clean TiN (100) facet, reaction acetone → C3H5O* + H* (by C-H scission, on the surface's metal atoms), 1.16 nm² supercell
functional: r2SCAN+rVV10
remark: not checked against measurements
reaction energy with the products still adsorbed, referenced to the separated reactants: -1.25 eV